formula; space group; case; method; remark; result
Ir4Zn3Si; I4/mmm; Cu substituting for Zn (14-fold site), 1 in 12; r2SCAN; -; "lattice constant a 4.201 Å; lattice constant c 12.00 Å; mean distance from the doped site to its 14 nearest neighbours 2.766 Å; change in volume per atom -0.290 %"
CaLaAuZn; F4̄3m, #216; (110) face, d_slab = 5.2 Å; HSE06; -; work function 2.86 eV
V₂Cr₃; I4/mmm, #139; neutral Cr monovacancy (14-fold site), 25 atoms per supercell; SCAN+rVV10; -; density of states within about 0.4 eV of the Fermi level 0.874 states/eV per atom
SiSn; Cm, #8; Ga dopant on a Sn site (next to 4 Si), 12.5% Ga doping; r2SCAN; -; density of states within about 0.4 eV of the Fermi level 0.148 states/eV per atom
ScTaFe₄; F4̄3m, #216; neutral Ta monovacancy, vs. pure elements, 24 atoms/cell; BEEF-vdW; doubtful: it includes the strain energy of another functional's geometry; formation energy 2.86 eV
Zr₈C₃N₂; C2/m, #12; (110) face, d_slab = 16.7 Å; r2SCAN; -; density of states within about 0.2 eV of the Fermi level 0.561 states/eV per atom
SrRhGa; P4/nmm; (101) surface, 15.0 Å film; MVS; -; density of states within about 0.2 eV of the Fermi level 0.446 states/eV per atom
MgYSn2; I-42m; neutral Y-on-Mg antisite, 32-atom cell, from the pure elements; PBEsol; -; formation energy -0.66 eV